zinc-blende aluminum monophosphide, tin dopant on a phosphorus site, charge -1, no free-carrier scattering, 1e20 defects/cm³ | PBEsol (partly with r²SCAN force constants) + T-matrix and Boltzmann transport (remark: the same calculation in r2SCAN missed its lab check on dopants that give free carriers; the defect's scattering is probably a little low) | lattice thermal conductivity at 300 K (with only the defect's force-constant change): 59.6 W/(m K)
elemental silicon (Si), aluminum–vacancy pair, net spin 2 μB at charge -1 and 1 μB at charge -2 | DFT-HSE06 (remark: the spin is unsure; it has rearranged away from the named sites; such energies were too low in their lab check) | vertical emission energy if radiative (electron capture at charge -1): 0.13 eV | vertical photoionization energy (electron release from charge -2): 0.31 eV | vertical emission energy if radiative (hole capture at charge -2): 0.83 eV | vertical photoionization energy (hole release from charge -1): 1.01 eV
amorphous SiC:H dielectric whose H atomic fraction is 42% (represented by Si<sub>40</sub>C<sub>44</sub>H<sub>60</sub>), reaction Si-Si + NH3 → Si-NH2 + H-Si of one molecule with one Si-Si bond, at one 2.21 Å bond picked as typical, with the attacked Si bonded to 1 H, 2 C and 1 Si, and the leaving Si to 3 C and 1 Si at angles of 88°, 100° and 115° to the bond, before the molecule comes | r²SCAN+rVV10 (remark: the glass is a bond-switching model) | Bader charge of the attacked Si: 1.71 e | Bader charge of the leaving Si: 2.24 e
amorphous MoO3 with 4.1 OH per nm² (a model of molybdenum's native oxide), reaction O-[C3H9Si]* + MoO2Cl2 → O-MoOCl2(O[C3H9Si])* at a full inhibitor layer of (dimethylamino)trimethylsilane (bound by SiMe3(NMe2) + H* → SiC3H9* + C2H7N; 2.7 per nm²), 1.46 nm² cell | rev-vdW-DF2//r²SCAN+rVV10 (remark: not checked against measurements; from a constrained structure, not a true saddle; one patch of a glass that a learned potential made) | transition-state energy (relative to the separated reactants): 0.66 eV | activation barrier (from the adsorbed state): 0.94 eV